Sr2CoNbO6 [Fm-3m] was studied in r²SCAN, where its formation energy equals -2.8 eV per atom.
Within r²SCAN, Lu2SiO5 [P21/c, no. 14] is found to have a formation energy of -3.6 eV per atom.